First-principles data

Calculations on Mn2Ni4Zn3 in C2/m with DFT (PBEsol) (remark: without LO-TO splitting) yield a top optical phonon of 261 cm-1.

With MACE-MPA-0 (machine-learned potential), we obtain for tetragonal Lu2BiO2 in I4/mmm, No. 139 (remark: without LO-TO splitting) a top optical phonon of 513 cm-1.

With PET-MAD-S 1.6+D3(BJ) (machine-learned potential), we obtain for rhombohedral Te2As2Se in R-3m, No. 166 (remark: without LO-TO splitting) a top optical phonon of 226 cm-1.

Calculations on monoclinic HgPtCl6 in C2/m, No. 12 with rVV10 (remark: without LO-TO splitting) yield a top optical phonon of 309 cm-1.

Calculations on tetragonal Mg2Zn3S4Se in I-4m2, No. 119 with DFT (PBEsol) (remark: without LO-TO splitting) yield a top optical phonon of 395 cm-1.

Calculations on MnFe2Ni in P-6m2 with MEAM (force field) (remark: without LO-TO splitting) yield a top optical phonon of 262 cm-1.

With PET-OMAD-S (machine-learned potential), we obtain for rhombohedral CdGaSbSe in R3m, No. 160 (remark: without LO-TO splitting) a top optical phonon of 221 cm-1.

With DFT (PBEsol), we obtain for trigonal Pd2Cu7 in P-31m, No. 162 (remark: without LO-TO splitting) a top optical phonon of 245 cm-1.

Calculations on monoclinic ZrTi2Sn2S10 in C2/m, No. 12 with MACE-MPA-0+D3(BJ) (machine-learned potential) (remark: without LO-TO splitting) yield a top optical phonon of 344 cm-1.

With SevenNet-l3i5 (machine-learned potential), we obtain for tetragonal Mg4MnPd5 in P4/mmm, No. 123 (remark: not the ground state; without LO-TO splitting) a top optical phonon of 289 cm-1.

With DFT (PBEsol), we obtain for monoclinic Co2PdNi3 in C2/m, No. 12 (remark: without LO-TO splitting) a top optical phonon of 292 cm-1.

With MACE-MPA-0 (machine-learned potential), we obtain for Sr2PdAuIn4 in Amm2 (remark: without LO-TO splitting) a top optical phonon of 126 cm-1.

With DFT (PBEsol), we obtain for rhombohedral Pt3Ni4 in R3m, No. 160 (remark: without LO-TO splitting) a top optical phonon of 287 cm-1.

Calculations on orthorhombic AgPSe in Pnma, No. 62 with DFT (PBEsol) (remark: without LO-TO splitting) yield a top optical phonon of 424 cm-1.

Calculations on trigonal Ge2Bi2S5 in P-3m1, No. 164 with rVV10 (remark: without LO-TO splitting) yield a top optical phonon of 261 cm-1.

With PET-OMat-S (machine-learned potential), we obtain for tetragonal LaNbMnGe2 in I-4m2, No. 119 (remark: without LO-TO splitting) a top optical phonon of 239 cm-1.

With PET-OMat-S (machine-learned potential), we obtain for trigonal Mo3MnGa2C2 in P3m1, No. 156 (remark: without LO-TO splitting) a top optical phonon of 592 cm-1.

Calculations on Zr2Ni2Sb in P4/mbm with MACE-MPA-0 (machine-learned potential) (remark: without LO-TO splitting) yield a top optical phonon of 241 cm-1.

With DFT (PBEsol), we obtain for orthorhombic AuIn3 in Pmmn, No. 59 (remark: without LO-TO splitting) a top optical phonon of 179 cm-1.

Calculations on hexagonal ZrNiCuAl in P-6m2, No. 187 with MACE-MPA-0 (machine-learned potential) (remark: without LO-TO splitting) yield a top optical phonon of 312 cm-1.

With PET-OMat-S (machine-learned potential), we obtain for Mg8Pd2Sn3 in Cmmm (remark: without LO-TO splitting) a top optical phonon of 305 cm-1.

With MACE-MPA-0 (machine-learned potential), we obtain for TiNi5Cu2 in I4/mmm (remark: without LO-TO splitting) a top optical phonon of 269 cm-1.

Calculations on orthorhombic Ti2VSi2Ge in Cmmm, No. 65 with PET-OMat-S (machine-learned potential) (remark: without LO-TO splitting) yield a top optical phonon of 383 cm-1.

With DFT (PBEsol), we obtain for trigonal PdNi3GeSi in P3m1, No. 156 (remark: without LO-TO splitting) a top optical phonon of 354 cm-1.

With DFT (PBEsol), we obtain for tetragonal MoGeO4 in I41md, No. 109 (remark: without LO-TO splitting) a top optical phonon of 708 cm-1.

With r2SCAN meta-GGA, we obtain for trigonal Fe7Co2 in P-3m1, No. 164 (remark: without LO-TO splitting) a top optical phonon of 310 cm-1.

Calculations on orthorhombic ScTiN in Pnma, No. 62 with PET-OMat-S (machine-learned potential) (remark: without LO-TO splitting) yield a top optical phonon of 567 cm-1.

With SevenNet-l3i5 (machine-learned potential), we obtain for TiRu3Al2 in P4/mmm (remark: without LO-TO splitting) a top optical phonon of 375 cm-1.

Calculations on orthorhombic Ba2GaAsP in Pmmn, No. 59 with DFT (PBEsol) (remark: without LO-TO splitting) yield a top optical phonon of 262 cm-1.

With PET-OMat-S (machine-learned potential), we obtain for orthorhombic Ba2SrCl6 in Immm, No. 71 (remark: without LO-TO splitting) a top optical phonon of 181 cm-1.

With DFT (PBEsol), we obtain for orthorhombic Zr6Zn5In in Immm, No. 71 (remark: without LO-TO splitting) a top optical phonon of 221 cm-1.

With MACE-MPA-0+D3(BJ) (machine-learned potential), we obtain for rhombohedral MgPt3O8 in R-3m, No. 166 (remark: without LO-TO splitting) a top optical phonon of 568 cm-1.